DFT results

TaW (space group Cmmm), (010) surface, 11.5 Å film by DFT (PBE) → mean distance to the nearest neighbour 2.761 Å, distance between the film's outermost nuclei 9.275 Å, shortest distance between two atoms 2.707 Å
TiVCo2Si2(100) slab (space group Pmn2_1), 3.6 Å thick film by DFT (PBE) → mean distance to the nearest neighbour 2.302 Å, distance between the film's outermost nuclei 2.545 Å, shortest distance between two atoms 2.284 Å
KMnS2(001) slab (space group C2/c), 4.9 Å thick film by DFT (PBE) → mean distance to the nearest neighbour 2.438 Å, distance between the film's outermost nuclei 3.583 Å, shortest distance between two atoms 2.109 Å
NbW3Te3SSe4, free-standing 2D crystal by r2SCAN meta-GGA → mean distance to the nearest neighbour 2.542 Å, height between the outermost atoms 3.793 Å, lattice constant a 6.856 Å, lattice constant b 6.857 Å, mean distance from S to its 3 nearest neighbours 2.417 Å, mean distance from Te to its 3 nearest neighbours 2.747 Å
hexagonal close-packed cadmium metal(10-11) slab, 14.3 Å thick film by DFT (PBE) → mean distance to the nearest neighbour 3.004 Å, shortest distance between two atoms 3.004 Å
D019 Ni3Sn(0001) slab, 4.2 Å thick film by DFT (PBEsol) → mean distance to the nearest neighbour 2.470 Å, distance between the film's outermost nuclei 2.583 Å, shortest distance between two atoms 2.413 Å
GeSb2Se2Te2(10-11) slab (space group R-3m), 7.1 Å thick film by r2SCAN meta-GGA → mean distance to the nearest neighbour 2.631 Å, distance between the film's outermost nuclei 6.966 Å, shortest distance between two atoms 2.456 Å
hafnon (hafnium orthosilicate), (110)-oriented surface, 11.6 Å thick film by DFT (PBEsol) → mean distance to the nearest neighbour 1.716 Å, distance between the film's outermost nuclei 11.18 Å, shortest distance between two atoms 1.622 Å
PbHgSe2 (space group R3m), free-standing 2D crystal, 1L by r2SCAN+D3(BJ) → mean distance to the nearest neighbour 2.703 Å, height between the outermost atoms 5.159 Å, lattice constant a 4.291 Å
MgZnO2(010) slab (space group Cm), 8.2 Å thick film by DFT (PBEsol) → mean distance to the nearest neighbour 1.922 Å, distance between the film's outermost nuclei 6.558 Å, shortest distance between two atoms 1.854 Å
face-centered cubic palladium(001) slab, 15.5 Å thick film by DFT (PBEsol) → mean distance to the nearest neighbour 2.732 Å, distance between the film's outermost nuclei 13.52 Å, shortest distance between two atoms 2.722 Å
MnAs (manganese arsenide) (space group Pnma), (001)-oriented surface, 8.9 Å thick film by DFT (PBEsol) → mean distance to the nearest neighbour 2.364 Å, distance between the film's outermost nuclei 8.204 Å, shortest distance between two atoms 2.303 Å
PdNiSi2(010) slab (space group P2_1/m), 5.1 Å thick film by DFT-LDA → mean distance to the nearest neighbour 2.245 Å, distance between the film's outermost nuclei 3.297 Å, shortest distance between two atoms 2.180 Å
corundum-type In2O3 (space group R-3c), (0001) surface, 4.9 Å film by DFT (PBEsol) → mean distance to the nearest neighbour 2.031 Å, distance between the film's outermost nuclei 3.125 Å, shortest distance between two atoms 1.999 Å
In2TeSe (space group R3m), free-standing 2D crystal, 2-layer stack by r2SCAN+D3(BJ) → mean distance to the nearest neighbour 2.742 Å, height between the outermost atoms 14.10 Å, mean spacing of the layers 8.667 Å
Ga3P2As(010) slab (space group Imm2), 5.8 Å thick film by DFT (PBEsol) → mean distance to the nearest neighbour 2.360 Å, distance between the film's outermost nuclei 4.317 Å, shortest distance between two atoms 2.330 Å
zircon (ZrSiO4), (110)-oriented surface, 9.4 Å thick film by DFT (PBE) → mean distance to the nearest neighbour 1.730 Å, distance between the film's outermost nuclei 8.964 Å, shortest distance between two atoms 1.632 Å
FeCoNi2(110) slab (space group P4mm), 5.2 Å thick film by DFT (PBEsol) → mean distance to the nearest neighbour 2.413 Å, distance between the film's outermost nuclei 3.506 Å, shortest distance between two atoms 2.392 Å
GaInAsSb(11-20) slab (space group R3m), 6.5 Å thick film by DFT (PBEsol) → mean distance to the nearest neighbour 2.542 Å, distance between the film's outermost nuclei 4.863 Å, shortest distance between two atoms 2.419 Å
In2Al3Sb5(11-20) slab (space group R3m), 9.0 Å thick film by DFT (PBE) → mean distance to the nearest neighbour 2.719 Å, distance between the film's outermost nuclei 7.748 Å, shortest distance between two atoms 2.671 Å
NbSSe (space group P-3m1), free-standing 2D crystal, 1L by PBE+D3(BJ) → mean distance to the nearest neighbour 2.512 Å, height between the outermost atoms 3.245 Å, lattice constant a 3.373 Å
ZrPtSi(110) slab (space group F-43m), 4.3 Å thick film by DFT (PBEsol) → mean distance to the nearest neighbour 2.466 Å, distance between the film's outermost nuclei 2.386 Å, shortest distance between two atoms 2.421 Å
Sc3InN4(100) slab (space group I4/mmm), 4.5 Å thick film by r2SCAN meta-GGA → mean distance to the nearest neighbour 2.170 Å, distance between the film's outermost nuclei 2.499 Å, shortest distance between two atoms 2.122 Å
Al2BN3(100) slab (space group Cmc2_1), 13.4 Å thick film by DFT (PBE) → mean distance to the nearest neighbour 1.695 Å, distance between the film's outermost nuclei 11.60 Å, shortest distance between two atoms 1.589 Å